Relaxed structures from a DFT study of the gas-phase oxidative addition Mo(C6H6)(CO)2 + HI → MoH(C6H6)I(CO)2

They can include metastable forms and fragments. Learned potentials proposed many of the starting structures.

A free molecule (8 C, 7 H, 1 I, 1 Mo and 2 O atoms, singlet), relaxed in ωB97X-D3(BJ):
19
pbc="F F F"
Mo -0.279 -0.427 0.49
C -0.492 0.242 -1.783
H -1.173 -0.145 -2.542
C 0.734 -0.436 -1.5
H 1.022 -1.316 -2.074
C 1.667 0.158 -0.582
H 2.643 -0.304 -0.431
C 1.311 1.296 0.16
H 2.006 1.709 0.893
C 0.002 1.812 0.052
H -0.331 2.628 0.693
C -0.866 1.32 -0.987
H -1.86 1.756 -1.095
C -1.321 -2.127 0.308
O -1.883 -3.111 0.172
C 0.195 -0.738 2.405
O 0.505 -0.921 3.489
H 0.785 -1.725 0.652
I -2.666 0.33 1.679

The reactants' complex (8 C, 7 H, 1 I, 1 Mo and 2 O atoms, singlet), relaxed in ωB97X-D3(BJ):
19
pbc="F F F"
Mo 0.538 -0.251 0.146
C -0.796 1.633 0.288
H -0.524 2.622 0.661
C -1.31 0.642 1.195
H -1.444 0.885 2.251
C -1.662 -0.634 0.714
H -2.042 -1.388 1.405
C -1.432 -0.977 -0.654
H -1.669 -1.977 -1.018
C -0.911 0.003 -1.544
H -0.74 -0.252 -2.591
C -0.638 1.326 -1.073
H -0.235 2.075 -1.757
C 2.053 -0.275 -1.122
O 2.916 -0.279 -1.889
C 1.054 -2.1 0.599
O 1.301 -3.203 0.838
I 2.145 0.715 2.144
H 3.395 1.434 1.409
